Simulation summary

According to r²SCAN, the (10-10) surface of AgLiCl2 (R-3m) (8.6 Å film) has a CBM depth below vacuum of 3.7 eV.
At the SCAN level, Al2 Co1 Ni1 (No. 123) shows a calculated band-gap energy of 0.0 eV.
In experiments on Bi2Te3 (R-3m), the electron affinity is 5.2 eV. According to rev-vdW-DF2, a sheet of rhombohedral Bi2Te3 (R-3m) (1 layer) has a CBM depth below vacuum of 4.6 eV.
At the PET-MAD-S 1.6 (machine-learned potential) level, Fe2 S3(0001) surface (No. 167) (4.6 Å film) shows a surface energy per unit area of 1.0 J m⁻².
According to GGA-PBEsol, Ag1 Li3(110) surface (No. 225) (6.8 Å film) has a surface energy per unit area of 0.7 J m⁻².
According to GGA-PBEsol, the (001) surface of W2Ni (I4/mmm) (8.3 Å film) has a surface energy per unit area of 3.6 J m⁻².
According to GGA-PBE, Hf1 Mo1 N2(11-20) surface (No. 187) (4.5 Å film) has a workfunction of 3.6 eV.
According to GGA-PBEsol, a slab model of the (10-10) surface of Ca1 Ga2 (about 8 Å thick, with Al for the outermost Ga) has an average nearest-neighbor distance of 2.811 Å, a geometric thickness (center to center of the outermost atoms) of 6.726 Å and a d_NN between a substituted site and the rest of the film of 2.706 Å.
According to r²SCAN, O8 Si1 Sn3 (No. 3) has a formation energy from the elements of -2.0 eV/atom.
At the rev-vdW-DF2 level, neutral V_{S} (site 2 of 3) in S3 Ta1 Te1 W1 (No. 156) (24-atom cell) shows an average nearest-neighbor outward relaxation at the defect site of -0.060 Å and a max. displacement of host atoms of 0.074 Å.
According to HSE, a slab model of the (001) surface of I1 K1 (about 10 Å thick, with Na for the outermost K) has a calculated band-gap energy of 4.5 eV.
According to rev-vdW-DF2, a slab model of the (001) surface of Mo1 Si2 (about 8 Å thick, with Al for the outermost Si) has a mean density of states in a window of roughly ±0.2 eV centred on E_F of 0.713 states/eV per atom.
According to GGA-PBE, Ir1 Ru1 (No. 166) (remark: doubtful: it includes the strain energy of another functional's geometry) has a formation energy from the elements of 0.0 eV/atom.
At the GGA-PBEsol level, Cd2 Ge1 O8 Sn1 Zn2 (No. 25) shows a mean atomic volume of 12 Å³/atom.
According to PET-MAD-S 1.6+D3(BJ) (machine-learned potential), a sheet of Bi2BrICl4 has a formation energy from the elements of -1.0 eV/atom.
According to PET-MAD-S 1.6 (machine-learned potential), a neutral Zr vacancy (site 1 of 2) in Zr3TaC4 (R-3m) (32-atom cell, from the pure elements) has an E_form of 8.0 eV.
According to GGA-PBE, Br3 Cs2 I3 Sn1 (No. 42) has a formation energy from the elements of -1.2 eV/atom.
At the PET-OMAD-S+D3(BJ) (machine-learned potential) level, Ge_{In} (site 2 of 5) in As4 In5 P1 (No. 8) (1 in 15) shows a substitutional energy of 0.6 eV.
At the optB86b-vdW level, Ge1 Si3 W2(010) surface (No. 38) (6.9 Å film) shows a workfunction of 4.5 eV.
At the DFT-LDA level, a nanosheet of rhombohedral MoS₂ (4 layers) shows a calculated direct band gap of 1.522 eV.
At the r²SCAN level, the (001) surface of BiPO4 (Cmcm) (10.8 Å film) shows a CBM depth below vacuum of 3.1 eV.
According to revPBE, neutral In_{Tl} in TlInS₂-II (No. 166) (28-atom cell, from the pure elements) (remark: doubtful: it includes the strain energy of another functional's geometry) has an E_form of 0.2 eV.
At the GGA-PBE level, the (11-20) surface of Si3C (R3m) (16.5 Å film) shows a workfunction of 4.6 eV.
At the WC level, Al1 Ga1 O3(0001) surface (No. 148) (17.9 Å film) (remark: doubtful: it includes the strain energy of another functional's geometry) shows a surface energy per unit area of 1.3 J m⁻².
According to r²SCAN, As substituting for Ge in diamond-cubic Ge (Fd-3m) (1 in 32) has a cell parameter a of 5.692 Å, a ⟨d_NN⟩ (dopant site, 4-fold coordination) of 2.513 Å and a lattice volume change on a per-atom basis of 0.979 %.
According to DFT-LDA, Mg2 N4 Si1 Sn1(100) surface (No. 82) (9.4 Å film) (remark: doubtful: it includes the strain energy of another functional's geometry) has a surface energy per unit area of 3.1 J m⁻².
According to PBE+D3(BJ), the (001) surface of CuP2 (P21/c) (13.9 Å film) has an ionisation energy of 5.3 eV.
According to DFT-LDA, Ag2 Sc1(001) surface (No. 139) (17.9 Å film) (remark: doubtful: it includes the strain energy of another functional's geometry) has a surface energy per unit area of 1.8 J m⁻².
At the GGA-PBEsol level, Bi2 O2 S1(100) surface (No. 139) (5.7 Å film) shows a surface energy per unit area of 0.9 J m⁻².
According to GGA-PBE, Br1 N1 Ti2 (No. 187) has a mean density of states in a window of roughly ±0.2 eV centred on E_F of 0.637 states/eV per atom, a mean magnitude of the group velocity on the Fermi surface of 2.524 10⁵ m/s, a Voigt–Reuss–Hill shear modulus of 86.79 GPa, a VRH-averaged elastic modulus E of 211.7 GPa, an elastic constant C11 of 274.5 GPa and an elastic constant C12 of 63.73 GPa.
According to HSE06+D3(BJ)-ATM, PbFCl-type LaOCl has a calculated band-gap energy of 5.7 eV.
According to r2SCAN+D3(BJ), a nanosheet of vulcanite CuTe (No. 59) (1 layer) has a mean density of states in a window of roughly ±0.2 eV centred on E_F of 0.329 states/eV per atom.